Simulation summary

[r2SCAN+rVV10] tetragonal CaTi2Ir2 (I4/mmm): bulk modulus = 141 GPa
[r²SCAN] tetragonal BaHfN2 (P4/nmm): bulk modulus = 112 GPa
[r²SCAN] orthorhombic Mn2Zn5Ga (Pbam): bulk modulus = 93 GPa
[r2SCAN+rVV10] monoclinic LaBi3S6 (P21/m): bulk modulus = 47 GPa
[r2SCAN+U] Ba3Ru2O7 (I4/mmm): bulk modulus = 126 GPa
[r²SCAN] tetragonal ordered ZnSe0.2S0.8 (I-4): bulk modulus = 76 GPa
[r²SCAN] BC8 Si: bulk modulus = 92 GPa; vs experimental value: bulk modulus = 117 GPa (Si-III (bc8), pressure derivative fixed at 5, compression)
[r²SCAN] LaMgCu2 (P63/mmc): bulk modulus = 59 GPa